DFT results

rearranged form of bare monoclinic HfO2(001), then modified (O replaced by 2 Cl: 2.8 per nm²), recoil ejection of HfCl from the surface, kick along the outward normal to the group HfCl as a whole with ligands that it shared with its neighbours, which has 5 Hf-O, 1 Hf-Cl and 1 Cl-Hf bonds to the surface and whose Hf lies 3.62 Å below the highest atom, 1.06 nm² cell at 0 K, one trajectory after a recoil of 25.31 eV, the departing fragment being the kicked atoms with any ligands that hung on them, less any that have broken away by r2SCAN molecular dynamics → retarding force on the leaving fragment at 10.66 fs 6.90 eV/Å, retarding force on the leaving fragment at 22.89 fs 6.75 eV/Å, retarding force on the leaving fragment at 36.2 fs 5.78 eV/Å, retarding force on the leaving fragment at 48.23 fs 5.21 eV/Å, retarding force on the leaving fragment at 63.84 fs 5.02 eV/Å, retarding force on the leaving fragment at 80.13 fs 0.98 eV/Å
reconstructed amorphous SiO2 with OH, plus 1.4 HCl per nm², recoil ejection of SiCl(OH) from the surface, kick along the outward normal to the group SiCl(OH) as a whole, which has 2 Si-O bonds to the surface and whose Si lies 2.65 Å below the highest atom, 1.45 nm² cell at 0 K, one trajectory after a recoil of 17.84 eV, the departing fragment being the kicked atoms with any ligands that hung on them, less any that have broken away by r2SCAN molecular dynamics (remark: may be off, as the trajectory didn't conserve energy well; a learned potential made the glass) → retarding force on the leaving fragment at 170.2 fs 1.29 eV/Å